{"compound": "Tl2MnCl4", "space_group": "P2_1/m, No. 11", "method": "r2SCAN+U+rVV10", "energy above the convex hull [meV/atom]": 57, "crystal density [g/cm^3]": 5.00, "formation energy per atom including spin-orbit coupling [eV/atom]": -1.278}